When Ag$_{2}$Li$_{7}$Mg$_{5}$Ni$_{4}$ (space group #8) (-1% biaxial strain in the (001) plane) is calculated with DFT-HSE06, the theoretical band gap is 0.00 eV.